Relaxed structures from a DFT study of interstitial C near the interface of Al2O3 on 4H-SiC(0001)

They can include metastable forms and reference structures, such as a clean host or a free molecule. Learned potentials proposed many of the starting structures, and made any amorphous part.

A periodic cell (Al100C151H8O162Si150), relaxed in HSE06:
571
Lattice="10.6706 11.0892 0 -11.5242 11.0892 0 0.2194 0.2714 24.2736" pbc="T T T"
C -3.369 11.932 0.127
C 7.713 11.946 0.136
C -0.787 3.131 0.21
C -3.79 3.822 0.238
C -4.635 6.716 0.229
C 0.324 8.305 0.202
C -5.553 9.68 0.179
C -4.241 14.917 0.185
C 3.845 15.57 0.201
C -0.009 19.323 0.192
C 0.034 0.115 0.271
C 2.187 2.338 0.295
C 1.258 5.315 0.316
C -7.676 7.541 0.295
C -2.486 8.979 0.269
C 5.55 9.723 0.296
C -8.536 10.488 0.258
C 2.571 10.57 0.329
C -0.403 11.24 0.312
C -6.37 12.682 0.303
C -1.218 14.215 0.261
C -2.866 20.043 0.274
C -1.666 6.05 0.437
C 4.731 12.681 0.374
C 1.766 13.475 0.397
C 0.862 16.354 0.375
C -2.041 17.106 0.429
C -4.988 17.857 0.519
Si -2.504 2.587 0.801
Si -6.369 6.229 0.789
Si 1.611 7.133 0.768
Si -4.246 8.463 0.802
Si 8.983 10.745 0.85
Si -5.066 11.411 0.795
Si -2.943 13.662 0.785
Si -5.955 14.462 0.797
Si 0.445 1.872 0.851
Si 2.585 4.074 0.881
Si -3.386 5.519 0.924
Si 6.908 8.578 0.928
Si -7.202 9.244 0.911
Si 3.851 9.245 0.875
Si -10.243 9.927 0.876
Si 0.838 9.973 0.896
Si -2.125 10.736 0.872
Si 6.034 11.446 0.882
Si -8.057 12.196 0.949
Si 0.016 12.978 0.909
Si 5.176 14.427 0.872
Si 1.266 18.135 0.866
Si -0.415 4.805 1.031
Si -1.253 7.775 0.998
Si 3.046 12.235 1.029
Si 2.205 15.186 1.02
Si -3.72 16.564 0.954
Si -1.611 18.831 0.996
Si -0.806 15.863 1.073
C 5.269 6.484 1.192
C 4.907 6.31 2.611
C -2.496 2.578 2.732
C -6.36 6.269 2.725
C 1.763 7.032 2.693
C -4.203 8.489 2.721
C -5.064 11.438 2.715
C -2.929 13.661 2.722
C -5.928 14.439 2.716
C 0.5 1.856 2.751
C 2.635 4.079 2.751
C -3.369 5.529 2.804
C -1.222 7.76 2.847
C 6.944 8.542 2.796
C -7.213 9.246 2.783
C 3.891 9.218 2.765
C -10.185 9.966 2.77
C 0.914 9.974 2.783
C -2.079 10.717 2.764
C 9.032 10.731 2.755
C 6.048 11.455 2.779
C -8.051 12.19 2.799
C 0.064 12.939 2.799
C 5.18 14.416 2.777
C -3.732 16.596 2.823
C 1.326 18.098 2.777
C -0.376 4.794 2.861
C 3.046 12.197 2.864
C 2.198 15.156 2.867
C -0.786 15.874 2.902
C -1.63 18.844 2.85
Si 3.08 5.822 3.29
Si -4.638 13.17 3.342
Si -1.215 1.365 3.388
Si 0.926 3.569 3.417
Si -2.096 4.291 3.429
Si -5.079 5.049 3.41
Si 0.073 6.529 3.426
Si -2.942 7.257 3.415
Si -5.917 7.993 3.368
Si 5.237 8.058 3.396
Si -8.912 8.733 3.413
Si 2.187 8.733 3.399
Si -0.799 9.49 3.42
Si -3.787 10.212 3.374
Si 7.343 10.259 3.43
Si -6.758 10.956 3.401
Si 4.341 10.951 3.42
Si -9.765 11.693 3.397
Si 1.328 11.693 3.434
Si -1.658 12.437 3.396
Si 6.468 13.186 3.395
Si -7.612 13.931 3.39
Si -5.424 16.117 3.407
Si 2.623 16.892 3.429
Si -3.333 18.347 3.435
Si -1.218 20.583 3.42
Si 3.494 13.928 3.461
Si 0.498 14.642 3.479
Si -2.491 15.354 3.456
Si -0.353 17.612 3.474
C 3.081 5.795 5.217
C -1.216 1.353 5.289
C 0.931 3.558 5.297
C -2.079 4.293 5.313
C -5.071 5.044 5.305
C 0.078 6.516 5.304
C -2.932 7.253 5.301
C -5.916 7.991 5.275
C 5.194 7.996 5.275
C -8.903 8.729 5.307
C 2.198 8.728 5.29
C -0.791 9.48 5.301
C -3.782 10.206 5.27
C 7.328 10.224 5.31
C 4.335 10.944 5.305
C -6.764 10.951 5.286
C -9.757 11.688 5.286
C 1.339 11.686 5.315
C -1.648 12.434 5.293
C -4.635 13.168 5.252
C 6.463 13.174 5.296
C -7.613 13.913 5.278
C 3.485 13.913 5.339
C -2.496 15.374 5.332
C -5.481 16.13 5.282
C 2.624 16.876 5.322
C -0.357 17.606 5.348
C -3.35 18.345 5.315
C -1.219 20.575 5.307
C 0.499 14.641 5.351
Si 0.495 1.831 5.917
Si -2.507 2.572 5.931
Si 2.64 4.065 5.89
Si -0.361 4.787 5.921
Si -3.36 5.53 5.929
Si -6.341 6.276 5.939
Si 4.766 6.272 5.903
Si 1.786 7.002 5.907
Si -1.218 7.749 5.912
Si -4.212 8.485 5.912
Si 6.899 8.494 5.929
Si -7.191 9.225 5.92
Si 3.903 9.223 5.922
Si -10.179 9.965 5.926
Si 0.916 9.957 5.924
Si -2.077 10.705 5.909
Si 9.032 10.719 5.932
Si -5.056 11.44 5.893
Si 6.039 11.447 5.928
Si -8.047 12.181 5.902
Si 3.049 12.18 5.934
Si 0.061 12.914 5.941
Si -2.935 13.652 5.922
Si -5.904 14.399 5.899
Si 5.193 14.41 5.942
Si -3.772 16.617 5.932
Si -1.641 18.846 5.94
Si 2.205 15.148 5.959
Si -0.785 15.876 5.96
Si 1.349 18.099 5.963
C 0.496 1.819 7.8
C 2.634 4.054 7.782
C -0.363 4.774 7.803
C -3.351 5.525 7.809
C -6.341 6.269 7.827
C 4.761 6.265 7.787
C 1.781 6.983 7.796
C -1.216 7.739 7.786
C -4.21 8.479 7.792
C 6.882 8.483 7.807
C -7.19 9.226 7.813
C 3.905 9.216 7.809
C 0.925 9.941 7.801
C -10.177 9.952 7.806
C -2.071 10.697 7.788
C 9.025 10.705 7.812
C -5.056 11.436 7.773
C 6.028 11.433 7.807
C -8.046 12.177 7.784
C 3.05 12.175 7.814
C 0.07 12.906 7.819
C -2.934 13.651 7.804
C 8.156 13.651 7.817
C -5.898 14.402 7.783
C 5.192 14.404 7.826
C 2.204 15.14 7.844
C -0.787 15.872 7.837
C -3.773 16.617 7.806
C 1.348 18.088 7.848
C -1.647 18.839 7.812
Si 2.208 2.324 8.413
Si -0.799 3.042 8.421
Si 4.342 4.537 8.417
Si 1.343 5.262 8.44
Si -1.643 6.02 8.432
Si 6.47 6.752 8.44
Si 3.48 7.49 8.438
Si 0.491 8.212 8.426
Si -2.502 8.968 8.419
Si 8.59 8.974 8.442
Si -5.474 9.715 8.437
Si 2.622 10.449 8.443
Si -8.478 10.455 8.444
Si -0.356 11.17 8.424
Si 10.742 11.177 8.44
Si -3.358 11.919 8.415
Si 7.727 11.92 8.441
Si -6.332 12.671 8.393
Si 4.76 12.673 8.436
Si -1.221 14.135 8.431
Si -4.197 14.904 8.445
Si -3.778 3.817 8.469
Si -4.627 6.756 8.451
Si -7.613 7.507 8.472
Si 5.607 9.709 8.461
Si 1.779 13.41 8.454
Si 3.913 15.631 8.47
Si 0.918 16.36 8.488
Si -2.069 17.116 8.454
Si 0.056 19.321 8.458
C 2.213 2.32 10.316
C -0.815 3.012 10.294
C -1.631 6.022 10.303
C -4.623 6.748 10.325
C 6.468 6.739 10.312
C 3.469 7.481 10.331
C 0.495 8.192 10.312
C -2.501 8.966 10.291
C 8.574 8.968 10.314
C -5.462 9.721 10.329
C 2.619 10.449 10.337
C -8.487 10.461 10.346
C -0.347 11.149 10.304
C -3.36 11.911 10.302
C 7.703 11.901 10.333
C -6.33 12.676 10.26
C 4.756 12.673 10.305
C -1.226 14.116 10.302
C -7.18 15.611 10.312
C -2.061 17.118 10.326
C 0.049 19.305 10.341
C -0.784 22.242 10.327
C 1.334 5.234 10.352
C 5.596 9.698 10.367
C 1.785 13.409 10.36
C -4.186 14.912 10.358
C 6.897 14.912 10.39
C 3.914 15.619 10.374
C 0.914 16.342 10.402
C 3.053 18.604 10.369
Si 0.495 1.801 10.885
Si 2.64 4.034 10.918
Si -0.41 4.742 10.936
Si 4.772 6.255 10.925
Si 1.763 6.956 10.939
Si -1.225 7.742 10.928
Si 0.922 9.904 10.938
Si -2.07 10.677 10.883
Si 9.009 10.679 10.904
Si -5.068 11.45 10.922
Si -8.025 12.186 10.907
Si 3.063 12.17 10.939
Si 0.063 12.883 10.893
Si -2.93 13.626 10.872
Si 8.145 13.617 10.888
Si -5.887 14.385 10.901
Si -3.313 5.578 11.02
Si 6.875 8.449 10.99
Si -4.2 8.464 10.978
Si 3.89 9.204 10.954
Si -7.164 9.256 10.955
Si 5.991 11.423 10.98
Si 5.196 14.378 10.964
Si 2.211 15.128 10.98
Si -0.832 15.844 10.968
Si -3.747 16.662 11.019
Si 4.351 17.367 10.961
Si 1.335 18.086 10.962
Si -1.67 18.839 10.96
Si 0.486 21.004 10.992
H 0.549 1.773 12.358
H 4.746 6.221 12.413
H 0.077 12.835 12.368
H 4.343 17.345 12.449
O -0.566 4.605 12.513
O -1.983 10.71 12.519
O 9.062 10.704 12.541
O -3.019 13.526 12.533
O -0.993 15.708 12.547
O 2.807 4.01 12.597
O -3.145 5.744 12.638
O 1.836 6.916 12.587
O -1.335 7.881 12.578
O -4.157 8.328 12.574
O 6.88 8.298 12.585
O 3.786 9.3 12.6
O -7.116 9.471 12.561
O 0.911 9.694 12.577
O 5.797 11.518 12.626
O -5.206 11.624 12.573
O 3.182 12.22 12.608
O -7.874 12.281 12.574
O 8.031 13.519 12.552
O 5.168 14.219 12.644
O -5.888 14.273 12.575
O -3.61 16.825 12.64
O 1.351 18.078 12.592
O -1.822 18.967 12.61
O 0.432 20.79 12.642
O 2.371 15.071 12.673
Al -6.708 10.972 13.447
Al -2.996 7.394 13.524
Al 4.275 10.872 13.547
Al -7.464 13.94 13.488
Al -1.729 3.929 13.648
Al 2.05 8.451 13.628
Al -4.568 13.301 13.622
Al 3.577 13.838 13.579
Al -3.496 18.453 13.55
Al -0.924 9.368 13.656
Al 6.495 13.302 13.692
Al -2.137 15.026 13.694
Al -1.463 20.425 13.723
Al -1.923 12.017 13.787
Al 9.131 12.012 13.805
Al 1.403 19.441 13.755
Al 2.575 5.288 13.963
O -0.75 2.478 14.136
Al 2.158 16.252 14.101
O -1.169 13.577 14.191
O -0.618 11.006 14.456
O 10.401 10.969 14.49
O -6.468 12.804 14.539
O -3.793 14.73 14.545
O -3.381 3.663 14.563
O -2.39 8.837 14.592
O -8.476 9.871 14.6
O 2.745 10.041 14.619
O -3.542 12.01 14.579
O 7.521 12.012 14.622
O 4.578 12.731 14.626
O -2.931 19.904 14.633
O 3.952 4.246 14.713
O 2.896 6.938 14.705
O 0.506 8.714 14.709
O 2.373 17.93 14.748
Al -10.053 10.854 14.849
O 3.495 15.229 14.842
O -0.085 19.682 14.794
O 1.279 4.385 14.949
Al 1.098 10.878 14.904
O -9.547 12.552 14.899
O 1.61 12.593 14.923
O -1.327 5.053 15.029
O 0.821 15.445 15.039
Al 0.711 2.632 15.09
O -5.948 10.353 15.08
Al 0.293 13.698 15.14
O -1.776 16.139 15.107
O -3.42 6.73 15.218
O 5.176 10.291 15.151
O -3.908 17.775 15.248
Al -3.096 5.033 15.679
Al -4.414 11.068 15.738
Al -3.603 16.075 15.713
Al 6.678 11.048 15.802
Al 0.131 5.329 15.949
Al -7.297 9.439 15.971
Al -0.314 16.418 16.024
Al 3.828 9.455 16.069
Al -2.924 8.291 16.199
Al -6.817 12.31 16.202
Al -3.419 19.32 16.242
Al 4.258 12.264 16.309
Al -7.091 15.325 16.402
O 0.926 6.759 16.529
Al 2.813 7.008 16.467
Al 0.375 8.496 16.507
Al 3.979 15.263 16.543
Al 2.382 18.081 16.507
O 0.511 17.823 16.642
Al -0.092 19.549 16.641
O 0.124 21.557 16.621
O -0.153 2.242 16.66
O 0.632 10.488 16.654
O -0.499 13.283 16.722
O -5.308 15.317 16.711
O -6.583 7.832 16.764
O 4.506 7.865 16.845
O 2.272 8.699 16.794
O -5.147 12.349 16.818
O 5.737 15.279 16.844
O -3.743 9.908 16.867
O 7.34 9.86 16.925
O -7.636 10.936 16.939
O 5.935 12.325 16.89
O 1.866 19.792 16.861
O -1.359 8.433 17.099
O 3.503 10.883 17.128
O -7.517 13.707 17.077
O 3.236 5.373 17.222
O -1.867 19.394 17.162
O -2.227 4.966 17.297
O 3.582 13.631 17.255
O 2.784 16.45 17.308
O -2.724 15.948 17.358
Al 0.227 0.766 17.542
O 0.328 4.563 17.595
Al -0.104 11.819 17.62
Al -4.662 13.88 17.641
O -3.804 7.357 17.684
O -0.128 15.646 17.677
O -4.298 18.367 17.747
Al -1.086 3.444 17.76
Al -9.155 10.308 17.786
Al 6.369 13.854 17.77
Al -1.493 14.468 17.778
Al 1.954 10.117 17.965
O -2.988 13.504 18.056
O 8.078 13.613 18.058
Al -5.485 7.628 18.155
Al 5.582 7.672 18.232
O -9.674 12.021 18.306
Al 1.865 4.994 18.366
Al -2.521 6.333 18.363
Al -3.049 17.307 18.422
O 1.477 11.865 18.51
Al -8.27 13.052 18.545
Al 1.417 16.089 18.454
Al -4.032 10.178 18.644
O -1.398 11.068 18.566
O 9.661 11.14 18.566
O 0.094 19.909 18.637
O 0.572 8.988 18.749
Al 7.137 10.176 18.704
Al 2.843 12.966 18.732
O -5.592 9.328 18.839
Al -1.229 9.016 18.907
O 5.582 9.318 18.997
Al -1.661 19.874 18.965
O 2.327 3.39 19.159
O -5.436 14.325 19.241
O 1.9 14.46 19.233
O -0.541 2.566 19.303
O -1.33 7.171 19.338
O 2.871 9.346 19.323
O -8.462 9.851 19.311
O -6.925 12.086 19.344
O -0.923 13.589 19.297
Al -2.368 12.378 19.411
Al 8.69 12.443 19.376
O 5.665 14.355 19.428
O -1.834 18.072 19.439
O -5.726 6.321 19.483
O -4.177 11.756 19.517
O 6.983 11.775 19.453
O 1.716 6.301 19.55
O 5.239 6.365 19.584
O -2.922 9.246 19.595
Al -6.842 10.302 19.625
O 8.214 9.167 19.654
O 4.086 11.996 19.741
O 1.249 17.39 19.692
O -2.988 5.413 19.795
Al 4.279 10.186 19.833
Al 1.36 19.354 19.806
O -3.612 16.423 19.851
Al -4.637 4.945 19.974
Al 1.608 8.22 20.038
Al -5.252 15.937 19.966
Al 0.957 2.782 20.147
Al 0.531 13.851 20.198
Al -5.6 12.91 20.381
O -7.687 8.021 20.565
Al 5.536 12.961 20.676
Al -1.638 6.33 20.894
Al 4.198 6.476 21.033
Al -6.616 6.802 21.028
O -0.919 9.613 21.012
O -10.109 12.346 21.009
Al -2.189 17.157 20.968
O -1.325 20.607 21.05
O 1.119 12.413 21.092
O 0.651 4.169 21.176
O 9.037 12.042 21.23
O -1.879 12.093 21.202
O 0.227 15.214 21.24
O 3.327 5.005 21.398
Al 1.584 5.805 21.375
O 2.782 7.46 21.357
Al 8.486 8.945 21.43
Al -2.627 9.191 21.392
O -6.642 10.253 21.391
Al 1.066 16.84 21.448
O 4.319 9.654 21.533
Al -0.291 11.244 21.523
Al 10.609 11.245 21.509
O -7.124 13.29 21.523
O 0.958 19.965 21.504
O 0.023 6.993 21.558
O 1.345 9.351 21.613
O 7.03 13.836 21.645
O 2.992 16.522 21.615
O -2.793 7.415 21.708
O 4.013 13.646 21.68
O -5.53 15.557 21.677
O -0.586 17.807 21.75
O -4.689 5.247 21.81
O -5.37 7.9 21.804
O -4.31 13.263 21.751
O -3.285 18.223 21.814
O 6.08 11.671 21.919
Al -8.077 9.221 22.01
O -3.88 10.333 21.964
O -2.341 15.607 21.998
O -1.775 4.887 22.078
O 6.864 9.053 22.126
Al -8.633 12.38 22.097
Al 2.584 12.52 22.171
Al 2.882 9.031 22.435
Al -3.238 11.966 22.387
Al 7.685 12.354 22.388
Al -7.328 14.9 22.393
O 5.168 6.86 22.492
Al -0.082 8.611 22.497
Al -5.401 9.595 22.484
Al -4 14.938 22.459
Al -0.463 19.531 22.49
Al -3.371 4.191 22.55
Al -4.217 6.862 22.564
Al 5.63 10.158 22.608
Al -0.224 4.257 22.724
Al 3.525 15.15 22.652
Al 6.828 7.399 22.786
Al -0.723 15.298 22.765
O -8.376 10.845 23.029
O 2.894 10.988 23.114
O -11.128 11.451 23.134
O -8.894 13.789 23.124
O 1.188 5.358 23.18
O -7.51 8.04 23.153
O -1.813 9.211 23.152
O -0.027 11.507 23.179
O 2.187 13.91 23.219
O 0.801 16.347 23.247
O -2.243 20.224 23.152
H -6.168 12.892 23.483
H -1.412 6.367 23.623
H 4.939 12.926 23.556
H -1.784 17.396 23.614
Si 4.423 6.553 24.024
C 4.384 4.688 24.231
C 3.353 8.048 24.181
